| Crystal | Symmetry | System | Theory | Remark | Substitution energy E<sub>sub</sub> [eV] |
|---|---|---|---|---|---|
| Ti<sub>3</sub>C<sub>2</sub>Si | P6<sub>3</sub>/mmc, No. 194 | niobium incorporated on the silicon sublattice (Nb<sub>Si</sub>), on 1 of 8 sublattice sites | r2SCAN | - | 2.03 |
| Sn<sub>3</sub>NbS<sub>8</sub> | P3m1, No. 156 | antimony incorporated on the sulfur sublattice (Sb<sub>S</sub>) (site 3 of 8), on 1 of 24 sublattice sites | HSE06+D3(BJ) | doubtful: the cells may differ in a second way, such as a distortion that only some of them made, so their differences needn't come from the stated change | 2.80 |
| orthorhombic CuGeO3 | Pmma | Li substituting for Ge, 1 in 6 | r2SCAN | not the ground state; doubtful: it includes the strain energy of another functional's geometry | 3.23 |
| Zn<sub>3</sub>RuCa<sub>2</sub> | R-3m, No. 166 | sodium incorporated on the calcium sublattice (Na<sub>Ca</sub>), on 1 of 8 sublattice sites | r2SCAN+rVV10+SOC | - | 0.72 |
| CdCu<sub>2</sub>SiSSe<sub>3</sub> | Cm, No. 8 | chlorine incorporated on the sulfur sublattice (Cl<sub>S</sub>), on 1 of 4 sublattice sites | LDA | doubtful: it includes the strain energy of another functional's geometry | 1.48 |
| AlGa<sub>5</sub>Sb<sub>6</sub> | Pmm2, No. 25 | indium incorporated on the aluminum sublattice (In<sub>Al</sub>), on 1 of 4 sublattice sites | PET-MAD-S 1.6+D3(BJ) (machine-learned potential) | - | 0.12 |
| epsilon-iron | - | scandium substitutional (Sc<sub>Fe</sub>), on 1 of 36 sublattice sites | OFR2 | doubtful: it includes the strain energy of another functional's geometry | 1.58 |
| AgHS | C2/m | F substituting for S, 1 in 16 | SevenNet-l3i5 (machine-learned potential) | - | -1.74 |
| Fr2AgBiCl6 | Fm-3m | Zn substituting for Bi, 1 in 4 | PBEsol | doubtful: a reported test of magnetic order or of stability may not show what is said of it | 0.67 |
| Al<sub>5</sub>Ag<sub>4</sub>Ca<sub>2</sub> | Fmmm, No. 69 | tin incorporated on the aluminum sublattice (Sn<sub>Al</sub>) (site 3 of 3), on 1 of 15 sublattice sites | r2SCAN+rVV10 | - | 0.19 |
| ordered Sn<sub>0.5</sub>Ge<sub>0.25</sub>Si<sub>0.25</sub> | P-6m2, No. 187 | indium incorporated on the silicon sublattice (In<sub>Si</sub>), on 1 of 8 sublattice sites | BEEF-vdW | doubtful: it includes the strain energy of another functional's geometry | 0.39 |
| orthorhombic silver aluminate | - | cadmium incorporated on the aluminum sublattice (Cd<sub>Al</sub>), on 1 of 8 sublattice sites | PBEsol | - | 6.65 |
| Nb2InC MAX phase | P63/mmc | Sn substituting for In, 1 in 8 | PBEsol | - | -0.08 |
| In<sub>6</sub>ZrMg | P4/mmm, No. 123 | silver incorporated on the magnesium sublattice (Ag<sub>Mg</sub>), on 1 of 4 sublattice sites | vdW-DF3-opt1 | doubtful: it includes the strain energy of another functional's geometry | 0.58 |
| Mn<sub>3</sub>CrMg<sub>2</sub>S<sub>8</sub> | R-3m, No. 166 | phosphorus incorporated on the sulfur sublattice (P<sub>S</sub>) (next to 1 Mg and 3 Mn), on 1 of 16 sublattice sites | PBEsol | - | 1.03 |
| Mn<sub>2</sub>Sr<sub>2</sub>O<sub>5</sub> | Pbam, No. 55 | lead incorporated on the manganese sublattice (Pb<sub>Mn</sub>), on 1 of 8 sublattice sites | r2SCAN+rVV10 | not the ground state | 3.68 |
| Chevrel-phase BiMo<sub>6</sub>Se<sub>8</sub> | - | sulfur incorporated on the selenium sublattice (S<sub>Se</sub>) (4-fold site), on 1 of 16 sublattice sites | LDA | doubtful: it includes the strain energy of another functional's geometry | -0.38 |
| L12 Pt<sub>3</sub>V | - | aluminum incorporated on the platinum sublattice (Al<sub>Pt</sub>), on 1 of 24 sublattice sites | PBEsol | - | -0.92 |
| kesterite Cu2ZnSnSe4 | I-4 | Na substituting for Cu (site 2 of 2), 1 in 10 | GAM | - | -1.24 |
| Ga<sub>4</sub>Ir<sub>2</sub>RuSr | R-3m, No. 166 | gold incorporated on the ruthenium sublattice (Au<sub>Ru</sub>), on 1 of 4 sublattice sites | PBEsol | - | 0.71 |
| NaIBr<sub>2</sub> | P6<sub>3</sub>/mmc, No. 194 | tellurium incorporated on the bromine sublattice (Te<sub>Br</sub>), on 1 of 16 sublattice sites | r2SCAN | - | 1.78 |
| bcc chromium | - | gallium substitutional (Ga<sub>Cr</sub>), on 1 of 32 sublattice sites | r2SCAN | - | 0.01 |
| In<sub>2</sub>Rh<sub>3</sub>Ti | P4/mmm, No. 123 | niobium incorporated on the titanium sublattice (Nb<sub>Ti</sub>), on 1 of 4 sublattice sites | SCAN+rVV10 | doubtful: it includes the strain energy of another functional's geometry | 1.32 |
| ordered Mg<sub>0.5</sub>Zn<sub>0.5</sub>Ag | Fm-3m, No. 225 | gold incorporated on the magnesium sublattice (Au<sub>Mg</sub>), on 1 of 8 sublattice sites | r2SCAN | doubtful | 0.60 |
| K<sub>2</sub>FrAs | Fm-3m, No. 225 | barium incorporated on the potassium sublattice (Ba<sub>K</sub>), on 1 of 16 sublattice sites | r2SCAN+SOC | doubtful: it includes the strain energy of another functional's geometry | 0.15 |
| anatase TiO2 | I41/amd | Au substituting for Ti, 1 in 10 | MACE-MPA-0 (machine-learned potential) | - | 10.60 |
| CoAl11 | P-3m1 | Ga substituting for Co, 1 in 4 | PBEsol | doubtful | 0.99 |
| AlNbCN | P3m1 | O substituting for C, 1 in 9 | r2SCAN+D3(BJ)-ATM | - | -4.52 |
| ordered Sn<sub>0.2</sub>Si<sub>0.8</sub>C | Cm, No. 8 | germanium incorporated on the silicon sublattice (Ge<sub>Si</sub>) (site 1 of 4), on 1 of 12 sublattice sites | PBEsol | - | 1.26 |
| Sn<sub>2</sub>AlMgSr | I-4m2, No. 119 | antimony incorporated on the tin sublattice (Sb<sub>Sn</sub>), on 1 of 10 sublattice sites | rev-vdW-DF2 | doubtful: it includes the strain energy of another functional's geometry | -0.31 |
| MoW<sub>3</sub>S<sub>3</sub>Se<sub>5</sub> | Pm, No. 6 | antimony incorporated on the molybdenum sublattice (Sb<sub>Mo</sub>), on 1 of 4 sublattice sites | MACE-MPA-0 (machine-learned potential) | doubtful: it includes the strain energy of another functional's geometry | 4.16 |
| VTi<sub>5</sub>C<sub>3</sub>N<sub>3</sub> | Pm, No. 6 | chlorine incorporated on the nitrogen sublattice (Cl<sub>N</sub>) (next to 5 Ti and 1 V), on 1 of 6 sublattice sites | PBEsol | - | 3.00 |